A Hf atom (bonded to 4 N, and to F of the surface) of intact adsorbed Hf(NEtMe)4 on α-cristobalite SiO₂(101) surface with 4.9 F atoms per nm² (coverage 0.61 × 10¹⁴ cm⁻²) was studied in r²SCAN+rVV10, where its minimum Hf–N bond length equals 2.00 Å, its Hf-N bond length (max) equals 2.30 Å, its Hf–F bond length to the surface equals 2.26 Å and its height above the topmost non-hydrogen atom of the adsorbate-free surface equals 2.0 Å.